DFT results

LDA gives polar Pca2₁ HfO2 containing Ba on 3.12% of cation sites together with compensating O-site vacancies on 1.56% of O sites ((111) thin film, in-plane biaxial strain +3%, one Hf31BaO63 quasirandom supercell, homogeneous ferroelectric switching along the polar/spacer layer-exchange path) (remark: not checked against measurements) a barrier height for polarization switching of 80.6 meV per formula unit, an energy of the switched state referenced to the as-built state, dopants staying on the same sites of 12.7 meV per formula unit and a P_s along c (ΔP/2) of 45.1 μC/cm2.
HSE06 on r²SCAN+rVV10 geometries predicts that polar orthorhombic (Pca21) HfO2 with Lu on 6.25% of the cation sites and Ta on 6.25% of the cation sites (stress-free, one quasi-random Hf28Lu2Ta2O64 cell, lowest unconstrained path found for polarization reversal in 32 formula units) (remark: not checked against measurements) has a barrier height for polarization switching of 69.8 meV per formula unit.
LDA predicts that polar orthorhombic (Pca21) ZrO2 with Y on 6.25% of the cation sites and compensating vacancies on 1.56% of the O sites (stress-free, one quasi-random Zr30Y2O63 cell, uniform polarization reversal with oxygen crossing the cation planes, through Pbcm) (remark: not checked against measurements) has a barrier height for polarization switching of 134.1 meV per formula unit, an energy of the switched state referenced to the as-built state, dopants staying on the same sites of 2.2 meV per formula unit and a P_s along c (ΔP/2) of 66.8 μC/cm2.
HSE06 on r²SCAN+rVV10 geometries predicts that wurtzite GaN with Si on 12.5% of the cation sites and compensating vacancies on 4.17% of the cation sites (stress-free, one quasi-random Ga40Si6N48 cell, uniform polarization reversal through the layered hexagonal structure) (remark: not checked against measurements) has a barrier height for polarization switching of 434.2 meV per formula unit.